Formula	Symmetry	System	Method	Average nearest-neighbor distance [Å]	K-site bond length averaged over the 4 nearest neighbours [Å]
CsRb2KF4	Imm2	on the lattice of CsRb2AgF4	r²SCAN	2.555	2.424